First-principles data

crystal  case  functional  remark  lowest segregation energy relative to an interstitial site in bulk NiAl (negative = favored) [eV]
F in an interstitial site of the Σ3 (111)[1-10] symmetrical tilt boundary in CsCl-structured NiAl  Γ = 1/0.57 atoms/nm²  DFT (PBEsol)  not checked against measurements  -1.48